Computed values

## ceria (CeO2) (Fm-3m), Ga on Ce's site
DD-RSH-CAM results
shortest Ga–O separation, defect charge -1: 1.94 Å
Ga displacement from the ideal lattice site, charge state -1: 0.00 Å

## gas-phase reaction BH2OC(CH3)(CHC(CH3)(O)) → BHOC(CH3)(CHC(CH3)(O)) + H
optB88-vdW//PBE0-D3(BJ) results
remark: not checked against measurements
298 K enthalpy of reaction: 247.7 kJ mol⁻¹

## Si, N-Sb pair (N_i–Sb_Si), charge state 0, Cs symmetry
HSE06 at r2SCAN's lattice results
mean bond length d_N–Si from the defect N to its 2 nearest Si atoms (64-atom host supercell, 1×1×1 k-mesh): 1.717 Å

## wet-etch step in which aqueous F⁻ breaks the Si-O bond of the SiO2 cluster model Si(OH)F2-OSi(OH)3, 1 M etchant, 3 more waters treated explicitly, associative channel
ωB97M-V/SMD//B3LYP-D4 results
remark: this method missed its lab check
Gibbs free energy barrier at 25 °C (largest rise from the reactants or any preceding minimum): 71.3 kJ mol⁻¹
log10 of the Eyring rate constant per bond (s⁻¹) at 25 °C and 1 M etchant: 0.3
dilute-limit log k at 25 °C (k = second-order Eyring rate constant per bond in M⁻¹ s⁻¹): 5.4